Calculated properties

[HSE06] GaN, (Sn_Ga + F_i) complex, global-minimum configuration found for each charge state (remark: not checked against measurements): (+1/0) charge transition level above the VBM at -1.5% hydrostatic volume change = 0.140 eV, (+1/0) charge transition level above the VBM at +1.5% hydrostatic volume change = 0.260 eV, (+1/0) charge transition level above the VBM at -2% biaxial strain in the (001) plane = 0.225 eV, (+1/0) charge transition level above the VBM at +2% biaxial strain in the (001) plane = 0.051 eV, (+1/0) charge transition level above the VBM at -1% strain under uniaxial stress along [100], most favorable defect orientation = 0.167 eV, (+1/0) charge transition level above the VBM at +1% strain under uniaxial stress along [100], most favorable defect orientation = 0.173 eV